Simulation summary

[DFT (PBEsol)] NbWMo2Si8 [P4/mmm]: electronic DOS in a window of about ±0.4 eV centered on the Fermi energy = 0.207 states/eV per atom
[r2SCAN+SOC] La2Pd3InSi4 [#115], Cu substituting for Pd (CuPd) (5-fold site), 1 of 12 replaced: electronic DOS in a window of about ±0.4 eV centered on the Fermi energy = 0.315 states/eV per atom